First-principles data

| compound | symmetry | case | method | remark | result |
|---|---|---|---|---|---|
| aluminium nitride | P63mc | C substituting for N at a mixed (a+c) threading dislocation, 1/3⟨11-23⟩(1-100) slip system, dislocation line along [0001], lowest-energy core configuration found, 1 defect per 10.0 Å of dislocation length | DFT (r2SCAN) | - | shortest interatomic distance to C at the core in charge state -1 1.95 Å; Löwdin charge on C at the dislocation core in charge state -1 -1.11 e; distance r from the core center, most stable site, charge state -1 2.2 Å; ΔV/V (Voronoi) of its most favorable site in the clean core (q = -1) -2.6 % |
| adsorbed CH3CHCH2 on Si/Ti-terminated Ti5Si3(0001) | - | - | detailed balance with unit sticking on RPBE//rev-vdW-DF2 | the same calculation in rev-vdW-DF2 missed its lab check on binding energies; the program warned about an electronic state | log10 of the rate constant for desorption in s⁻¹ at 200 °C 8.6; log10 of the rate constant for desorption in s⁻¹ at 300 °C 10.1; log10 of the rate constant for desorption in s⁻¹ at 400 °C 11.2 |
| initially bare (10-10) surface of GaN after replacing 3.0 N per nm² with 3 Br each | - | 0.99 nm² surface cell | HSE06//r2SCAN+rVV10 | a rebuilt layer, which a real surface needn't reach | E_HOMO of the slab's top half (vs. vacuum level) -6.85 eV; lowest unoccupied eigenvalue of the upper half of the slab, aligned to the vacuum level -3.58 eV |
| HfC | Fm-3m | Os on Hf's site | optB86b-vdW on r2SCAN geometries | not checked against measurements | defect formation energy of dissolved Os, chemical potentials fixed by bulk Os and bulk Hf 4.29 eV |
| zero-bias MIM junction of FE Hf0.5Zr0.5O2(001) (Pca2_1) with W(110) on both sides | - | 8 cation planes thick, ordered alloy, bcc W strained to fit the film, abrupt single-domain model, polarization counted from cubic fluorite, polarized from bottom to top, with one added H atom in the top electrode, one per 79 Å², neutral cell, planes counted from the interface that the polarization points away from | r2SCAN+rVV10 | not checked against measurements | average Bader charge of the cations in cation plane 1 2.45 e; average Bader charge of the cations in cation plane 2 2.67 e; average Bader charge of the cations in cation plane 3 2.67 e; average Bader charge of the cations in cation plane 4 2.67 e; average Bader charge of the cations in cation plane 5 2.67 e; average Bader charge of the cations in cation plane 6 2.67 e |
| a-In–Ga–Zn–O with cation ratio In:Ga:Zn = 1:4:1 | - | O atom (neighbours Zn at 1.92 Å (which has 3 O), In at 1.99 Å (5 O), In at 2.15 Å (6 O); 2.84 Å from the defect) at interstitial H (charge -1; as H on metal; nearest metals Zn at 1.7 Å, Zn at 1.7 Å, Ga at 2.6 Å, Ga at 3.1 Å and In at 3.3 Å) | LAK ΔSCF on r2SCAN geometries | not checked against measurements; a learned potential made the glass; usually not the lowest form at this charge; without the cell's charged background, about 0.2 eV higher per unit of positive charge | core-electron binding energy shift ΔCEBE of O 1s from the O mean in the defect-free film -0.94 eV |
| NH3-promoted aqueous-phase hydrolysis of the Ge-Si linkage in the GeH(SiH3)(OH)-SiH3 cluster representing SiGe | - | explicit solvation by 3 further H2O, 1 mol dm⁻³ etchant, by an associative mechanism | r2SCAN-D4/SMD//B3LYP-D4 | this method missed its lab check; ωB97M-V's barriers for Ge and SiGe are far above those from measured etch rates | Gibbs energy of activation at 25 °C taken as the largest increase from the reactants or any preceding minimum 119.2 kJ/mol; log10 of the Eyring rate constant per bond (s⁻¹) at 25 °C and 1 M etchant -8.1 |
| Ir(acac)(CO)2 + GeH4 → IrH(GeH3)(acac)(CO)2 (oxidative addition, gas phase) | - | acac: acetylacetonate | transition-state theory with Eckart tunneling on ωB97M-V//ωB97X-D3(BJ) | this method missed its lab check on rates; may be far slower at low pressure | log10(k∞/k_coll) at 100 °C -13.4; log10(k∞/k_coll) at 200 °C -11.4; log10(k∞/k_coll) at 300 °C -10.1; log10(k∞/k_coll) at 400 °C -9.2 |
| a-In–Ga–Zn–O with cation ratio In:Ga:Zn = 2:3:1 | - | Ga atom (neighbours O at 1.91, 1.92 and 2.04 Å; H at 1.53 Å; nearest metal Ga at 3.15 Å; 1.53 Å from the defect) at an O vacancy with one H 2.5 Å away (charge -1; as H on metal; the missing O was bonded to 2 Ga and 1 Zn; the metals nearest to the vacant site are Ga at 1.4 Å, Zn at 1.6 Å, Ga at 2.9 Å, Ga at 3.4 Å and Zn at 3.4 Å) | DFT (r2SCAN) | not checked against measurements; a learned potential made the glass; metals trap two of the electrons, and in HSE06 such forms are almost never as stable as charge +1; without the cell's charged background, about 0.2 eV higher per unit of positive charge; with the core hole its sign may differ | initial-state ΔBE(Ga 1s) vs. the Ga mean in the defect-free film 0.37 eV; Ga 1s BE shift (initial state only, same atom, defective minus pristine) -0.04 eV |
| tetragonal (P42/nmc) ZrO2 with Ba on 6.25% of the cation sites and Nb on 12.5% of the cation sites | - | stress-free, one quasi-random Zr26Nb4Ba2O64 cell | hybrid DFT (HSE06) | the same calculation in r2SCAN+rVV10 missed its lab check; the tetragonal cell is distorted, and is tetragonal only on average; the cell is held, and may deform if free | average low-frequency dielectric constant at constant strain 29.9; smallest principal value of εr^S (static) 18.2; intermediate principal value of the clamped static dielectric tensor 26.5; highest principal component of the static clamped-strain permittivity 44.9 |
| H-terminated GaN(000-1) | - | neutral P atom on N's site, 3/4 ML H, 1.05 nm² supercell | rev-vdW-DF2//r2SCAN+rVV10 | r2SCAN+rVV10 missed its lab check | E_seg from atomic layer 5 to a covered surface-layer site (negative if favourable) -0.30 eV; ΔE(5 → 1, threefold site) for segregation between atomic layers (negative if favourable) -1.87 eV; total-energy difference E3 − E5 for segregation from the fifth to the third atomic layer -0.28 eV |
| monoclinic HfO2 | P21/c | Si on Hf's site next to W on Hf's site, charge -2, spin 1, about C1 symmetry, nucleus: O with 1 Si at 1.67 Å and 2 Hf at 2.11 to 2.19 Å, 4.43 Å from the atom with the most spin | hybrid DFT (HSE06) | may be spin-contaminated | smallest-magnitude principal value of the ¹⁷O hyperfine tensor 26.8 MHz; ¹⁷O A-tensor eigenvalue of intermediate magnitude 27.9 MHz; ¹⁷O A-tensor eigenvalue of largest magnitude 40.6 MHz; core-polarization contribution to the ¹⁷O isotropic hyperfine coupling constant -2.69 MHz |
| Sr,Mo co-doped antipolar orthorhombic Pbca ZrO2 with 6.25% Sr and 6.25% Mo on the cation sites | - | zero stress, one Zr28Sr2Mo2O64 special quasirandom structure (SQS) | r2SCAN+rVV10 | not checked against measurements | shortest pseudocubic lattice parameter 5.060 Å; second-longest pseudocubic lattice parameter 5.112 Å; longest pseudocubic axis 5.267 Å |
| gaseous ICl3 | - | name: iodine trichloride | binary-encounter-Bethe (BEB) theory on G0W0 levels//ωB97X-D3(BJ) | not checked against measurements | total electron-impact ionization cross section Q_ion(12 eV) 0.481 Å²; total electron-impact ionization cross section Q_ion(15 eV) 2.67 Å²; total electron-impact ionization cross section Q_ion(20 eV) 6.61 Å²; total electron-impact ionization cross section Q_ion(30 eV) 11.6 Å²; total electron-impact ionization cross section Q_ion(50 eV) 15.2 Å²; total electron-impact ionization cross section Q_ion(70 eV) 15.5 Å² |
| gaseous Cu(Me-amd)2 | - | name: bis(N,N'-dimethylacetamidinato)copper | G0W0@ωB97X-D3(BJ)//ωB97X-D3(BJ) | not checked against measurements | IE of occupied level 13, numbered from the top with degenerate levels merged 11.0 eV; IE of occupied level 14, numbered from the top with degenerate levels merged 11.1 eV; IE of occupied level 15, numbered from the top with degenerate levels merged 11.1 eV; IE of occupied level 16, numbered from the top with degenerate levels merged 11.3 eV; IE of occupied level 17, numbered from the top with degenerate levels merged 11.6 eV; IE of occupied level 18, numbered from the top with degenerate levels merged 11.6 eV |
| hexagonal La2O3 | P-3m1 | Sr on La's site next to a vacancy of O, charge 0, spin 1/2, on the O site with 6 La at a mean 2.73 Å, about Cs symmetry, nucleus: Sr with 6 O at 2.38 to 2.87 Å, part of the defect, 5.65 Å from the atom with the most spin | hybrid DFT (HSE06) | the isotropic part lacks core polarization | strontium-87 hyperfine tensor eigenvalue closest to zero -17.2 MHz; ⁸⁷Sr A-tensor principal component (second largest in magnitude) -17.3 MHz; largest-magnitude principal value of the ⁸⁷Sr hyperfine tensor -26.1 MHz |
| 2H-MoS2:C (P63/mmc, [C] = 7.7×10²⁰ cm⁻³, 2.08% of S sites) | - | layered bulk, ordered array of neutral dopants, undoped r2SCAN+rVV10 cell | r2SCAN+rVV10 | not checked against measurements | mean Δa/a0 (free cell) -0.077 %; Δc/c upon cell relaxation -0.240 %; in-plane lattice strain (⊥ c) on relaxing the cell 0.004 %; relative change in lattice parameter per unit dopant concentration -1.01 Å3; calculated strain-induced band-gap shift (dopant lattice strain only) -0.013 eV |
| first transition state in the aqueous cleavage of the Si-N bond of Si(OSi(OH)3)(OH)2-NHSiH3 (a cluster model of nitride with silica on it) by H2F3⁻ | - | 3 further explicit waters, etchant at 1 mol/L, associative path; at this point: Si-F forms | B3LYP-D4/C-PCM | - | length of the Si–N bond to the leaving group 1.844 Å; imaginary frequency magnitude 136 1/cm; forming Si–F bond distance 2.465 Å; attack angle relative to the bond to the leaving group 171 degrees |
| solution equilibrium [La(C3H2O4)(H2O)8]^+ + C3H2O4^2- <=> [La(C3H2O4)2(H2O)7]^- + H2O (water as solvent) | - | ligand, in any protonation state: malonate | ωB97M-V/C-PCM//B3LYP-D4 with no outer waters | the same calculation in ωB97M-V/SMD missed its lab check | log K for binding at 25 °C 16.7 |
| zero-bias junction of FE Hf0.5Zr0.5O2(001) (Pca2_1) with Ti-terminated TiN(111) on both sides | - | 8 cation planes thick, ordered alloy, rock-salt TiN strained to fit the film, abrupt single-domain model, polarization counted from cubic fluorite, with W in place of all the outermost cations and 1 O added for each outermost cation at its top interface, at the bottom electrode | r2SCAN+rVV10 | this method missed its lab check; sensitive to spin; includes any change in the interface's bonding | ΔΦB for electrons (P away from electrode − P toward electrode) 0.70 eV; λ_eff of the electrode/film interface 0.062 Å |
| a-GaZnO (Ga:Zn = 1:1) | - | Ga atom (bonded to 4 O; 3.77 Å from the defect) at interstitial H (charge +1; as a hydroxyl; nearest metals Zn at 2.3 Å, Zn at 2.4 Å, Zn at 2.4 Å, Zn at 2.6 Å and Ga at 3.6 Å) | HSE06 on r2SCAN geometries | such values missed their lab check; a learned potential made the glass | nuclear quadrupole coupling constant C_Q of ⁷¹Ga 7.0 MHz |
| O-atom transfer CoCl2(g) + N2O(g) → CoOCl2(g) + N2(g) | - | - | r2SCAN-D4//ωB97X-D3(BJ) | the same calculation in ωB97M-V missed its lab check on transition metals' reaction enthalpies | ΔH_rxn at 298 K -48.2 kJ/mol |
| titanium diboride | P6/mmm | Ir interstitial migration | DFT (r2SCAN) | not checked against measurements; may not be converged with the cell's size | highest saddle-point energy along the Ir diffusion path relative to bulk Ir 11.82 eV |
| gallium monophosphide | F-43m | In_Ga at the Ga core of the perfect 60° dislocation, Burgers vector 1/2⟨110⟩, line along ⟨110⟩, glide plane (111), core structure: glide set, with a 5/7 ring and a single period, one defect per 15.4 Å of line | HSE06 on r2SCAN geometries | not checked against measurements | lowest-formation-energy charge state in the dislocation core, EF at midgap 0.00 e; stable q (bulk site, EF − EV = Eg/2) 0.00 e; 0/-1 charge-state transition energy at the dislocation core, referenced to the bulk valence band edge 1.46 eV |
| gas-phase reaction RhF6 + CH3CH2OH → Rh(CH3CH2O)F5 + HF | - | - | PBE0-D3(BJ)//ωB97X-D3(BJ) | the same calculation in ωB97M-V missed its lab check on activation energies; spin-contaminated | transition-state enthalpy (298 K, doublet, step 2 of 2) relative to infinitely separated reactants 53.4 kJ/mol |
| chd* → cyclo[CH2CHCHCHCHCH]* + H* on the (110) facet of Mo precovered with 2.9 (CH3)3CN per square nanometre | - | 1.75 nm² cell, chd: 1,3-cyclohexadiene | harmonic transition-state theory on rev-vdW-DF2 | this method missed its lab check on clean surfaces' barriers; may be too fast, as any rise to the separated fragments isn't counted | decadic logarithm of the forward rate coefficient in s⁻¹ at 200 °C 10.8; decadic logarithm of the forward rate coefficient in s⁻¹ at 300 °C 11.1; decadic logarithm of the forward rate coefficient in s⁻¹ at 400 °C 11.4 |
| a-In–Ga–Zn–O with cation ratio In:Ga:Zn = 3:1:1 | - | nearest metal to an H on metal at an O vacancy holding one H (charge +1) | HSE06 on r2SCAN geometries | such values missed their lab check; a learned potential made the glass | zinc-67 quadrupolar coupling magnitude C_Q averaged across 6 sites where the atom is zinc 19.3 MHz; minimum magnitude of the ⁶⁷Zn quadrupolar coupling constant C_Q over 6 sites where that atom is Zn 8.9 MHz; max abs(C_Q) of ⁶⁷Zn over 6 sites where the atom is Zn 31.7 MHz; 1σ scatter of absolute ⁶⁷Zn C_Q values over 6 sites occupied by Zn 8.1 MHz |
| the reaction Ta(N(CH3)2)5(NH2)* + H* → Ta(N(CH3)2)4(NH2)* + HN(CH3)2* on N-terminated ε-TaN(10-11) | - | - | r2SCAN+rVV10//rev-vdW-DF2 | the same calculation in rev-vdW-DF2 missed its lab check; only an estimate, as no saddle converged | activation barrier with respect to the separately adsorbed reactants 0.57 eV |
| elemental silicon-I | - | Au-In pair (Au_Si–In_Si), charge -1, spin 1/2, about Cs symmetry, nucleus: Si with 4 Si at 2.32 to 2.36 Å, 4.7 Å from the atom with the most spin, mean of 2 alike | r2SCAN on HSE06 geometries | the isotropic part lacks core polarization | Fermi-contact hyperfine coupling a for silicon-29 -16.6 MHz; A_dip(²⁹Si) (A∥ = A_iso + 2A_dip) -2.67 MHz |
| a-InZnO (In:Zn = 2:1) | - | O atom (bonded to 3 In; 3.97 Å from the defect) at an O vacancy holding one H (charge +1; as H on metal; the missing O was bonded to 3 In; nearest metals In at 1.7 Å, In at 2.0 Å, In at 3.3 Å, Zn at 3.5 Å and In at 3.6 Å) | DFT (r2SCAN) | not checked against measurements; a learned potential made the glass; includes a lasting rearrangement of the glass; without the cell's charged background, about 0.2 eV higher per unit of positive charge; with the core hole its sign may differ | initial-state ΔBE(O 1s) vs. the O mean in the defect-free film -0.34 eV; O 1s BE shift (initial state only, same atom, defective minus pristine) -0.16 eV |
| amorphous Ga2O3 (a-Ga2O3) | - | O atom (neighbours Ga at 1.80 Å (which has 3 O), Ga at 1.83 Å (4 O), Ga at 2.17 Å (5 O); 2.6 Å from the defect) at an O vacancy holding two H (charge 0; as two H on metals; the missing O was bonded to 3 Ga; nearest metals Ga at 1.8 Å, Ga at 1.9 Å, Ga at 2.0 Å, Ga at 2.8 Å and Ga at 3.2 Å) | LAK ΔSCF on r2SCAN geometries | not checked against measurements; a learned potential made the glass | core-electron binding energy shift ΔCEBE of O 1s from the O mean in the defect-free film -0.25 eV |
| interstitial H near the interface of Al2SiO5 on GaN(0001) | - | 2.8 Å into the amorphous Al2SiO5 from interface 2, the N face, (000-1), of GaN against Al2SiO5, bonded to 1 O at charge +1, bonded to 1 Al at charge -1, Fermi level at the VBM of GaN, against H2 molecules | HISS | one site in one model; not checked against measurements | formation energy of the defect with charge q = 0 2.34 eV; formation energy of the defect with charge q = -1 4.26 eV |